Calculated properties

* VWPd₄ in P4/mmm, tetragonal: PET-OMAD-S (machine-learned potential) Voigt–Reuss–Hill shear modulus 87.08 GPa, polycrystalline Young's modulus (Hill) 229.5 GPa, elastic tensor component C11 361.1 GPa, elastic tensor component C12 106.2 GPa, elastic tensor component C13 162.4 GPa, elastic tensor component C33 302.3 GPa
* MoAl₅ in R-3c, rhombohedral, Pt(Mo) defect, 1 in 8: r2SCAN+D3(BJ)-ATM+SOC substitution energy 0.4 eV
* Au₄Sn₂Bi₃ in C2/m, monoclinic, (100) surface plane, 11.8 Å film: r²SCAN surface energy γ 0.4 J m⁻²
* Sc₄BiSe₃ in I4/mmm, tetragonal: PET-OMat-S (machine-learned potential) incompressibility 72 GPa
* NiAg₂Al₅ in R3m, rhombohedral, Zn(Ag) defect (next to 6 Ag and 6 Al), 1 in 8: r²SCAN N(E) within ~0.4 eV of E_F 0.406 states/eV per atom
* Ta₂VMoC₂ in P3m1, trigonal, Moᵢ× defect, 24-atom cell, from the pure elements: r²SCAN (remark: doubtful) ΔE_f 5.9 eV
* TiAuAl2 in P4/mmm: EAM (force field) (remark: doubtful: it relaxed to a cell whose proportions differ from the given one's by over 8%) elastic tensor component C44 22.74 GPa, Poisson's ratio (Hill) 0.381
* Ta₄CoP in P4/mcc, tetragonal, Te(P) defect, 1 in 4: AM05 substitution energy 3.7 eV